compound & symmetry & system & theory & result \\
\hline
monoclinic MnAsS$_3$ (001) surface & C2/m, no. 12 & - & r2SCAN+rVV10 & IP 6.1 eV \\
orthorhombic Ta$_5$Ga$_2$Sn (011) surface & Fmmm, no. 69 & - & RPBE & energy of adsorption of CO (GGA-RPBE) -2.29 eV \\
Hf2Cr2C3 & C2/m & (31-1) surface & the study of adsorption in HSE06+D4 (starting from r2SCAN's structures) & O adsorption energy (HSE06+D4) -2.50 eV \\
rhombohedral YHfN$_2$ & R$\bar{3}$m, no. 166 & - & DFT (PBEsol) & mean atomic volume 13 Å³/atom \\